Simulation summary

compound; space group; system; functional; remark; formation energy E_f [eV]
GaIn3As3Sb; Amm2, no. 38; neutral vacant In site (Vac_In) (next to 4 As), 32-atom supercell, elemental reference states; r2SCAN+D3(BJ); doubtful: it includes the strain energy of another functional's geometry; 3.84
ZrTi4S10; P-3m1; neutral O interstitial, 45-atom cell, from the pure elements; BEEF-vdW; doubtful: it includes the strain energy of another functional's geometry; -0.72